[r²SCAN] Mn4FeCo10Si5 (R-3m): mean Bader charge (Mn) = 0.62 e, mean Bader charge (Fe) = 0.47 e, mean Bader charge (Co) = -0.36 e, mean Bader charge (Si) = 0.13 e
[r²SCAN] ZrTi2Ni2Pd2As4 (Pm): mean Bader charge (Zr) = 1.66 e, mean Bader charge (Ti) = 1.45 e, mean Bader charge (Ni) = -0.10 e, mean Bader charge (Pd) = -0.46 e, mean Bader charge (As) = -0.86 e
[r²SCAN] NaMgPdCl6 (#15): mean Bader charge (Na) = 0.90 e, mean Bader charge (Mg) = 1.74 e, mean Bader charge (Pd) = 0.98 e, mean Bader charge (Cl) = -0.60 e
[r²SCAN] Mg14InSn (P4/mmm): mean Bader charge (Mg) = 0.50 e, mean Bader charge (In) = -3.65 e, mean Bader charge (Sn) = -3.36 e
[r²SCAN] Ti4InSbN2 (#187): mean Bader charge (Ti) = 1.44 e, mean Bader charge (In) = -0.86 e, mean Bader charge (Sb) = -0.96 e, mean Bader charge (N) = -1.96 e
[r²SCAN] LaAu6In (#25): mean Bader charge (La) = 1.77 e, mean Bader charge (Au) = -0.45 e, mean Bader charge (In) = 0.90 e
[r²SCAN] Rh2HfIn (#123): mean Bader charge (Rh) = -1.11 e, mean Bader charge (Hf) = 1.73 e, mean Bader charge (In) = 0.49 e
[r²SCAN] CaLaO2(O2) (Cm): mean Bader charge (Ca) = 1.60 e, mean Bader charge (La) = 2.09 e, mean Bader charge (O) = -0.92 e